Computed values

With r2SCAN+U, we obtain for MgCrF5 (C2/c) a formation energy of -3.34 eV atom⁻¹. Calculations on orthorhombic Cd2BeTe3 (Pna21) with r2SCAN+rVV10 yield a formation energy of -0.48 eV atom⁻¹. With r2SCAN+U, we obtain for rhombohedral La16Ti11ReO48 (R-3) a net magnetization of 0.00 μ_B/atom. With r2SCAN+U+rVV10, we obtain for Ba4ZnScOsMoO12 (P4/mmm) a spin-spiral energy gain over the lowest collinear state of 0.0 meV per magnetic atom, a relative reduction in the energy cost of a spin twist due to competing magnetic couplings of 25 %, an angular deviation δθ from collinearity for the nearest twisted spin pair in the magnetic spiral of 0.00 degrees and a spin-spiral rotation angle per unit length of 0 ° per nm. With HSE06, we obtain for monoclinic NaOsSiO5 (C2/c) a computed energy gap of 2.33 eV. With r2SCAN+rVV10, we obtain for monoclinic CuAuSe2 (C2/m) an average volume per atom of 19.6 Å³ per atom. Calculations on monoclinic Nb2OTe2 (C2/m) with r2SCAN+rVV10 (remark: the magnetic order is undecided) yield a net magnetization of 0.01 μ_B/atom. Calculations on monoclinic GdNbSiN4 (Cc) with r2SCAN yield a net magnetization of 0.00 μ_B/atom. With r2SCAN+U, we obtain for hexagonal SrMnGeO5 (P63/mmc) a maximum on-site magnetic moment of 2.50 μ_B, a saturation magnetisation μ_0M_s of 0.00 T and a lowest energy among non-FM spin configurations, referenced to FM of -76 meV per magnetic atom. Calculations on trigonal BaCr2RuO6 (P312) with r2SCAN+U yield a maximum on-site magnetic moment of 2.54 μ_B, a saturation magnetisation μ_0M_s of 0.18 T and a lowest energy among non-FM spin configurations, referenced to FM of -48 meV per magnetic atom. Calculations on triclinic GaRuNbO6 (P-1) with r2SCAN yield a maximum on-site magnetic moment of 0.98 μ_B and a saturation magnetisation μ_0M_s of 0.00 T. With r2SCANh, we obtain for orthorhombic CaHf2TaO6 (Immm) a net magnetization of 0.00 μ_B/atom. Calculations on trigonal Fe4Ga2O9 (P-3c1) with r2SCAN yield a modulus of rigidity of 88 GPa and a Young's modulus (Y) of 234 GPa. With HSE06, we obtain for NiTi2NbN5 (C2/m) a computed direct band gap of 0.79 eV and a ρ_calc of 6.10 g/cm³. Calculations on Sc4B (R-3m) with r2SCAN (remark: the magnetic order is undecided) yield a maximum on-site magnetic moment of 0.60 μ_B, a saturation magnetisation μ_0M_s of 0.01 T, an absolute spin polarisation at the Fermi level of 2 % and a lowest energy among non-FM spin configurations, referenced to FM of -6.1 meV per magnetic atom. Calculations on the (401) monoclinic MgBeB4C4 surface (Cm) with r2SCAN (remark: may be polar) yield a γ_surf of 2.00 J/m^2. With r2SCAN+U, we obtain for orthorhombic HfV2O5 (Cmcm) a formation energy of -3.00 eV atom⁻¹. With r2SCAN+U, we obtain for monoclinic WO2 (P21/c) a ρ_calc of 9.97 g/cm³ and a signed distance to the hull of all other phases (positive above) of 153 meV/atom. Measurements on WO2 (P21/c) find a density of 10.8 g/cm³. Calculations on trigonal ZnPtCrO3 (P3m1) with r2SCAN+U yield a formation energy of -1.61 eV atom⁻¹. Calculations on Ga3CrTe6 (C2/m) with r2SCAN+rVV10 yield an average volume per atom of 30.1 Å³ per atom. Calculations on monoclinic SrCuAsF7 (P21/c) with r2SCAN+rVV10 yield a ρ_calc of 4.02 g/cm³, a signed distance to the hull of all other phases (positive above) of 27 meV/atom and a cohesive energy per atom of 4.28 eV atom⁻¹. Calculations on orthorhombic Si3PCl (Pmn21) with vdW-DF-cx yield a ρ_calc of 2.26 g/cm³ and a signed distance to the hull of all other phases (positive above) of 50 meV/atom. With HSE06, on r2SCAN's cells, we obtain for corundum-type Ti2O3 (R-3c) a derivative of the HSE06 energy gap with respect to ln V of 1.73 eV and a rate of change of the HSE06 band gap with pressure of -7.5 meV per GPa. With r2SCAN+rVV10, we obtain for monoclinic Cu2HgRuSe4 (P21/m) a formation energy of -0.19 eV atom⁻¹. With r2SCAN, we obtain for orthorhombic ScZrMn3Co (Amm2) a net magnetization of 0.00 μ_B/atom. With r2SCAN, we obtain for Nb4SiC2 (Cmcm) a modulus of rigidity of 120 GPa and a Young's modulus (Y) of 308 GPa. Calculations on tetragonal Fe4SnSe3S2 (P4/nmm) with r2SCAN+rVV10 yield a formation energy of -0.42 eV atom⁻¹. Calculations on ZrSnW3N6 (P-3) with r2SCAN+rVV10 yield a net magnetization of 0.00 μ_B/atom. With r2SCAN, we obtain for trigonal InThMo2N5 (P3) a net magnetization of 0.00 μ_B/atom. Calculations on CuSe2 (P1) with r2SCAN+rVV10 yield a net magnetization of 0.00 μ_B/atom. With r2SCAN+U, we obtain for orthorhombic PdTiO2 (Cmcm) an average volume per atom of 12.7 Å³ per atom. Calculations on cubic Ta4CuC (P213) with r2SCAN yield a net magnetization of 0.00 μ_B/atom.